Calculated properties

We ran HSE06 on ordered Ge₀.₆₂₅Si₀.₃₇₅ (space group P3m1) and found that its calculated widest gap near the Fermi level is 0.982 eV and its calculated gap between filled and empty levels is 0.982 eV. When diamond cubic Si (space group Fd-3m) is calculated with r2SCAN, the calculated widest gap near the Fermi level is 0.782 eV and the calculated gap between filled and empty levels is 0.782 eV. Experiment gives it a band gap of 1.12 eV (diamond structure). We ran r2SCAN on Al₃GaZn₂O₈ (space group P1) and found that its calculated widest gap near the Fermi level is 2.936 eV and its calculated gap between filled and empty levels is 2.936 eV. We ran HSE06@PBE on a neutral Se-on-S antisite defect in ordered ZnS₀.₅Se₀.₅ (space group P4̄m2) (cell size N_atoms = 32) and found that its calculated widest gap near the Fermi level is 2.519 eV and its calculated gap between filled and empty levels is 2.519 eV.